H_i in low-density a-InGaZnO4 (ρ = 4.75 g/cm³), -1 charge state, OH with O bonded to Zn×2 (1.98/2.10 Å) and In (2.54 Å), d(H···O) = 3.04 Å to the next O by r2SCAN (remark: a learned potential made the glass; this method's wavenumbers just missed their lab check) → harmonic O-H stretching frequency 3761 cm⁻¹, oxygen–hydrogen bond length 0.966 Å, Bader charge on H 0.59 e
α-quartz SiO2 (space group P3_221, trigonal), defect pair of a hydrogen interstitial and a carbon-on-silicon substitution (H_i–C_Si), charge +1, C1 symmetry, local vibrational mode: the 3rd highest of 6 by r2SCAN → fraction of the mode's kinetic energy localized on the defect's C atom 0.66, fraction of the mode's kinetic energy on one O atom 1.29 Å from the defect C atom 0.13, fraction of the mode's kinetic energy on one O atom 1.28 Å from the defect C atom 0.13, fraction of the mode's kinetic energy on one O atom 1.27 Å from the defect C atom 0.03, angle of the mode eigenvector to the crystallographic c axis at the defect's carbon atom 67 °